Task: estimate the DD-r²SCAN result for V_Si in diamond cubic silicon (Fd-3m, No. 227) (μ_tot(q = 0) = 0 μB, μ_tot(q = -1) = 1 μB) (remark: the spin is unsure; a lower electronic state was found; from an extrapolated curve; such barriers missed their lab check, and real ones can be far lower).
Answer: E_b,n (classical, CC diagram, q = 0 before capture) 0.06 eV

Task: estimate the rev-vdW-DF2 result for the reaction CO* → C* + O* on Mo(321) (remark: this method missed its lab check).
Answer: activation energy from the adsorbed reactant 0.55 eV and apparent activation barrier, referenced to the gas-phase reactant -1.68 eV

Q: What does rev-vdW-DF2 give for the reaction Ru(Me-amd)2* → Ru(CH3NC(CH3)NCH2)(Me-amd)* + H* on Ru(10-11) (Me-amd: N,N'-dimethylacetamidinate) (remark: this method puts whole depositions too far uphill)?
A: The ΔE_rxn (species adsorbed separately) is -0.36 eV.

Q: What does r²SCAN+rVV10 give for lanthanum-substituted HfO2 in the ferroelectric o-phase (Pca21) with a cation doping level of 6.25%, a compensating vacancy concentration of 1.56% of O sites and sequential dopant filling of adjacent (001) cation layers (mechanically free Hf30La2O63 cell, single-domain switching by way of Pbcm, oxygen traversing the cation layers)?
A: The average relative displacement of anions and cations on polarization reversal is 0.662 Å and the effective charge per anion over the polarization reversal path is -2.05 e.

Q: What does r2SCAN give for the (O_i + H_i) complex in cubic yttria (charge +1, atom: O with 1 O at 1.48 Å and 3 Y at 2.21 to 2.35 Å, bonded to the defect's own O)?
A: The net Bader charge on O in the ground state is -0.80 e and the change in O Bader charge relative to the perfect crystal is 0.67 e.

Task: estimate the LAK on r²SCAN geometries result for an In atom (bonded to 5 O; to 6 O without the defect; 2.99 Å from the defect) at interstitial H (charge -1; as a hydroxyl; nearest metals In at 2.6 Å, In at 2.7 Å, In at 2.8 Å, In at 2.9 Å and In at 3.0 Å) in amorphous In2O3 (remark: such values missed their lab check, which had only other elements; a learned potential made the glass; metals trap two of the electrons, and in HSE06 such forms are almost never as stable as charge +1; includes a lasting rearrangement of the glass).
Answer: ¹¹⁵In NQCC (C_Q) 183 MHz

Task: estimate the r²SCAN+rVV10 result for AlEt3 adsorbed on hydroxylated monoclinic HfO2(-111), with 2.3 terminal OH and 2.3 bridging OH per nm² (not dissociated, surface concentration 0.76E14 cm-2) (remark: a bond of the surface opens).
Answer: shortest bond length between an C atom of the adsorbate and an Hf atom of the surface 2.60 Å, shortest bond length between an Al atom of the adsorbate and an O atom of the surface 1.83 Å and largest change in Al-C bond length on adsorption 0.126 Å

Task: estimate the optB88-vdW//rev-vdW-DF2 result for the reaction Si2H6* + Cl* → SiH3SiH2* + HCl* on Ni/Si-terminated NiSi(111) (remark: not checked against measurements).
Answer: ΔE_rxn (species adsorbed separately) 0.48 eV

Task: estimate the r2SCAN result for hexagonal WC (tungsten carbide) (P-6m2, No. 187) (WC structure, under uniaxial tensile stress along [2-1-10]).
Answer: bond distance r_W–C (bond with the largest elongation, ε_tensile = 12.5%) 2.288 Å, bond distance r_W–C (bond with the largest elongation, ε_tensile = 15%) 2.307 Å, bond distance r_W–C (bond with the largest elongation, ε_tensile = 17.5%) 2.327 Å, bond distance r_W–C (bond with the largest elongation, ε_tensile = 20%) 2.349 Å, bond distance r_W–C (bond with the largest elongation, ε_tensile = 22.5%) 2.369 Å and bond distance r_W–C (bond with the largest elongation, ε_tensile = 25%) 2.385 Å

Task: estimate the transition-state theory on ωB97M-V//r²SCAN+rVV10 with a CCSD(T) cluster correction result for the reaction N-H* + SiMe3Cl → N-SiMe2Cl* + CH4 (first ligand exchange) on β-Si3N4(0001), surface coverage 6.0 NH2 nm⁻² and 6.0 NH nm⁻² (periodic surface cell, 1.50 nm²) (remark: r2SCAN+rVV10 missed its lab check on barriers; a higher saddle may lie on the way).
Answer: log k (base 10, s⁻¹) referenced to the adsorbed state, T = 300 °C -9.3 and log k (base 10, s⁻¹) referenced to the adsorbed state, T = 400 °C -6.3

Q: What does rev-vdW-DF2 give for Cu(111) with adsorbed NC(O)O?
A: The closest N(ads)–Cu(surf) contact is 1.91 Å, the closest O(ads)–Cu(surf) contact is 1.96 Å, the N–C bond length in the adsorbate is 1.44 Å and the maximum C-O bond length within the adsorbate is 1.31 Å.

Task: estimate the r²SCAN+rVV10 result for a free-standing (110) film of 8 cation layers cut from cubic (fluorite, Fm-3m) CeO2 (with 6 H2O taken up on each face per 42 Å² cell) (remark: not checked against measurements).
Answer: mean surface M–(μ_3-O) bond distance 2.25 Å, mean net Bader charge of surface O coordinated to 3 metal atoms -1.14 e, mean d(M–OH) for surface OH bonded to 1 cation 2.34 Å, mean Bader charge q_B of surface OH ligands bound to 1 metal centre -0.66 e, mean bond distance from surface OH to its 3 neighbouring cations 2.46 Å and ⟨q_Bader⟩ of μ_3-OH at the surface -0.63 e

Task: estimate the HSE06 on r²SCAN geometries result for a Ga atom (bonded to 4 O; 3.69 Å from the defect) at interstitial H (charge -1; as H on metal; nearest metals Zn at 1.7 Å, Zn at 1.7 Å, Zn at 2.6 Å, Zn at 2.8 Å and Zn at 3.3 Å) in amorphous InGaZnO4 (remark: such values missed their lab check; a learned potential made the glass; usually not the lowest form at this charge; includes a lasting rearrangement of the glass).
Answer: ⁷¹Ga quadrupole coupling C_Q (eQV_zz/h) -19.4 MHz

Q: What does HSE06 give for Ti_Si in sinoite (disilicon dinitride oxide) (charge -2, spin 1, about C1 symmetry, nucleus: N with 2 Si at 1.64 Å and 1 Ti at 2.08 Å, 2.08 Å from the atom with the most spin) (remark: this charge is never the stable one; the ground state is unsure)?
A: The isotropic ¹⁴N hfcc is -4.25 MHz, the dipolar hyperfine coupling T of ¹⁴N (A∥ = A_iso + 2T) is 0.25 MHz, the ¹⁴N quadrupole coupling constant e²qQ/h is 1.28 MHz, the EFG asymmetry (V_xx − V_yy)/V_zz is 0.48, the Voronoi spin population of the atom is 0.052 electrons and the s contribution to the site's PAW-sphere spin magnetisation is -0.003 electrons.

Q: What does r²SCAN on HSE06 geometries give for B on Si's site next to B on Si's site in 4H-SiC (P63mc) (4H polytype, charge -1, spin 1/2, on the hexagonal site of Si and the hexagonal site of Si, about C1 symmetry, nucleus: C with 1 B at 1.67 Å and 2 Si at 1.87 Å, with the most spin) (remark: in a test radical the isotropic part was over 25% off the all-electron value)?
A: The isotropic ¹³C hyperfine coupling constant is 117 MHz and the dipolar ¹³C hyperfine coupling constant T (A∥ = a_iso + 2T) is 54.2 MHz.

Q: What does optB88-vdW//rev-vdW-DF2 give for a (011)-oriented surface of orthorhombic RhSi (rhodium silicide) (Pnma, No. 62) (outer planes as cut: Rh2/Rh2/Si2/Si2 at depths of 0.0/0.3/1.0/2.1 Å, axes: 5.6 × 3.1 × 6.4 Å) (remark: not checked against measurements)?
A: The workfunction is 4.96 eV.

Q: What does ωB97M-V//ωB97X-D3(BJ) give for the gas-phase dissociative ionization e⁻ + ZrEtCl3 → ZrCl3 + C2H5⁺ + 2 e⁻ (remark: not checked against measurements)?
A: The thermodynamic threshold energy at 0 K is 10.79 eV.

Q: What does ωB97X-D3(BJ) give for the gas-phase oxygen transfer Co(CO)3 + N2O → CoO(CO)3 + N2?
A: The entropy change of the reaction at 298 K and 1 bar is 23.6 J/(mol K) and the ΔZPE_rxn is -11.5 kJ/mol.

Q: What does r2SCAN give for rhombohedral LiNbO3 (lithium niobate) (R3c, No. 161) (LiNbO3-type, uniaxial strain perpendicular to (0001), lateral lattice parameters fixed) (remark: not checked against measurements; in r2SCAN an instability sets in before the peak)?
A: The σ_ideal (uniaxial strain, first true-stress peak) is 24.5 GPa, the nominal tensile strain at the stress maximum is 16.5 % and the ideal strength normalized by the longitudinal modulus is 0.101.

Task: estimate the scalar-relativistic MP2 result for a free pair of neutral vanadium and zinc atoms (pair energy minus the sum of the isolated-atom energies, lowest state found) (remark: not checked against measurements).
Answer: pair potential V(r) at r = 1.2 Å 35.86 eV, pair potential V(r) at r = 1.3 Å 23.89 eV, pair potential V(r) at r = 1.5 Å 10.37 eV, pair potential V(r) at r = 1.6 Å 6.924 eV, pair potential V(r) at r = 1.8 Å 2.986 eV and pair potential V(r) at r = 2 Å 1.156 eV

Q: What does r²SCAN+rVV10 give for the ligand transfer F* + SiCl2(CH3)2 → Cl* + SiFCl(CH3)2, which hands Cl to a top In atom (originally bonded to 6 F) on InF3(01-12) (1.17 nm^2 surface supercell)?
A: The Cl-In distance of the newly formed bond in the product is 2.55 Å.

Q: What does r²SCAN+rVV10 give for the polar Pca2₁ phase of ZrO2 with 12.5 cat.% Gd and 12.5 cat.% Ta (σ = 0, one Zr24Gd4Ta4O64 SQS supercell, coherent polarization reversal with polar/spacer layer exchange) (remark: this method missed its lab check; real films switch at far lower fields)?
A: The ideal coercive field from the steepest point of the switching energy profile, forward is 6.4 MV/cm and the intrinsic switching field from the maximum slope of the energy path, backward is 9.3 MV/cm.

Task: estimate the PBEsol (partly with r²SCAN force constants) + T-matrix and Boltzmann transport result for Cr_Al in wurtzite aluminum nitride (defect charge +1, spin moment 2 μ_B, concentration 1·10²⁰ cm⁻³, neglecting scattering by free electrons and holes) (remark: the same calculation in r2SCAN missed its lab check on dopants that give free carriers; the defect's scattering is probably a little low; leaves out scattering by the defect's spin or reorientation).
Answer: lattice thermal conductivity perpendicular to the c axis at 300 K 193 W/(m K) and κ_L ∥ c at 300 K 180 W/(m K)

Q: What does rev-vdW-DF2 give for SiN(CH3)2 adspecies on the Si termination of tetragonal WSi2(112)?
A: The Bader charge on the adsorbate (net) is -0.33 e, the Δφ on adsorption at 1.24 nm² per adsorbate is -0.63 eV and the highest harmonic wavenumber of the adsorbate is 3018 cm-1.

Task: estimate the ωB97X-D3(BJ) result for the reaction of RhCl(PF3)2 with Si2H6 to form Rh(SiH3)(PF3)2 and SiH3Cl in the gas phase.
Answer: ΔS_TS (298 K, 1 bar, singlet, step 2 of 2, vs. separated reactants) -176.9 J/(mol K) and ZPE correction to the TS enthalpy relative to the isolated reactants (singlet surface, step 2 of 2) 5.3 kJ/mol

Q: What does ωB97M-V//ωB97X-D3(BJ) give for the gas-phase dissociation CH2OMe⁻ (rearranged) → CH3OCH⁻ + H (parent molecule: methoxymethyl radical) (remark: not checked against measurements)?
A: The dissociation energy D_0 is 5.50 eV.

Q: What does RPBE give for the (V_Ir + Sn_Ir) complex in fcc iridium (Fm-3m, No. 225) (in the energetically most favorable arrangement on its migration route) (remark: the same calculation in PBEsol missed its lab check)?
A: The lowest principal value of the force dipole tensor (positive when it dilates the crystal) is -3.0 eV, the intermediate eigenvalue of the elastic dipole tensor (positive for lattice expansion) is 1.0 eV and the P_1 (elastic dipole principal values ordered P_1 ≥ P_2 ≥ P_3, positive for dilatation of the crystal) is 1.8 eV.

Q: What does LAK on r²SCAN geometries give for an In atom (bonded to 6 O at 2.11 to 2.54 Å) in In-Ga-O in the amorphous phase (In:Ga at. ratio 3:1) (no defects, quench #4) (remark: such values missed their lab check, which had only other elements; a learned potential made the glass)?
A: The ¹¹⁵In NQCC (C_Q) is -226 MHz.

Task: estimate the PBEsol result for antipolar orthorhombic (Pbca) Hf0.5Zr0.5O2 doped with 6.25 cat.% Ge (epitaxial constraint: polar phase (111), biaxial strain -1%, orientation of lowest energy for this phase, 1 SQS, Hf15Zr15Ge2O64) (remark: not checked against measurements).
Answer: shortest axis of the pseudocubic unit cell 4.990 Å, length of the middle pseudocubic axis 5.030 Å and maximum pseudocubic lattice parameter 5.213 Å

Task: estimate the LC-ωPBE-D3(BJ)/SMD//B3LYP-D4 with no outer waters result for the aqueous equilibrium [MoO4]²⁻ + C2H4O2 ⇌ [MoO3(C2H3O2)(OH)]²⁻ (ligand, in any protonation state: acetate) (remark: not checked against measurements, and ωB97M-V/SMD's mean absolute error on binding constants is 8.1 log units).
Answer: decadic logarithm of K_eq at 25 °C -2.8

Task: estimate the LAK on r²SCAN geometries result for an O atom (bonded to 3 In and 2 Zn; to 3 In and 1 Zn without the defect; 3.13 Å from the defect) at an O vacancy (charge +2; the missing O was bonded to 2 In and 2 Zn; nearest metals In at 2.1 Å, Zn at 2.6 Å, Zn at 2.6 Å, In at 2.7 Å and Zn at 3.2 Å) in In-Zn-O in the amorphous phase (In:Zn at. ratio 1:3) (remark: such values missed their lab check; a learned potential made the glass; includes a lasting rearrangement of the glass; the sign means little, as η is near 1).
Answer: electric quadrupole coupling constant C_Q of the O-17 nucleus -3.03 MHz

Q: What does r²SCAN+rVV10 give for w-Al0.75Sc0.25N with Ca at 6.25% of the metal sites and charge-balancing vacancies at 2.08% of the N sites (zero stress, one Al33Sc12Ca3N47 special quasirandom structure (SQS))?
A: The (Z*_11 + Z*_22)/2 of Al, mean, with axis 3 along c is 2.59 e, the mean c-axis Born effective charge of Al is 2.71 e, the (Z*_11 + Z*_22)/2 of Sc, mean, with axis 3 along c is 2.99 e, the mean c-axis Born effective charge of Sc is 3.31 e, the (Z*_11 + Z*_22)/2 of Ca, mean, with axis 3 along c is 2.27 e and the mean c-axis Born effective charge of Ca is 2.29 e.